Computed values

compound & symmetry & theory & result \\
\hline
ZrNbO4 & P21 & DFT (PBEsol) & theoretical density 6.163 g cm⁻³; mean NN distance 2.064 Å; unit cell dimension a 5.063 Å; unit cell dimension b 5.113 Å; lattice parameter c 5.275 Å; interaxial angle β in the conventional cell 101.7 ° \\
orthorhombic Ta₂F (tantalum fluoride) & Fmmm & r2SCAN meta-GGA & theoretical density 13.22 g cm⁻³; mean NN distance 2.072 Å; unit cell dimension a 3.360 Å; unit cell dimension b 4.325 Å; lattice parameter c 13.17 Å; F-site bond length averaged over the 12 nearest neighbours 2.963 Å \\